Simulation summary

Compound  Space group  Method  Result
Rh$_2$Y$_6$Te$_3$S  C2/m  r²SCAN+rVV10  states at the Fermi level per eV per atom of its element (Y 4d) 0.75; states at the Fermi level per eV per atom of its element (Rh 4d) 0.13; states at the Fermi level per eV per atom of its element (Te 5s) 0.009; states at the Fermi level per eV per atom of its element (Te 5p) 0.12; states at the Fermi level per eV per atom of its element (S 3p) 0.069
Ga$_5$PdHf  P4/mmm  DFT (r2SCAN)  states at the Fermi level per eV per atom of its element (Hf 5d) 0.54; states at the Fermi level per eV per atom of its element (Pd 4d) 0.14; states at the Fermi level per eV per atom of its element (Ga 4s) 0.076; states at the Fermi level per eV per atom of its element (Ga 4p) 0.20
Zn$_{12}$Co$_5$La$_2$  R$\bar{3}$m  DFT (r2SCAN)  states at the Fermi level per eV per atom of its element (La 5d) 0.78; states at the Fermi level per eV per atom of its element (La 4f) 0.079; states at the Fermi level per eV per atom of its element (Co 3d) 0.73; states at the Fermi level per eV per atom of its element (Zn 3d) 0.010
V$_2$NpRb$_3$Se$_6$  C2/m  r²SCAN+rVV10  states at the Fermi level per eV per atom of its element (Np 6d) 0.11; states at the Fermi level per eV per atom of its element (Np 5f) 0.57; states at the Fermi level per eV per atom of its element (V 3d) 2.76; states at the Fermi level per eV per atom of its element (Se 4p) 0.11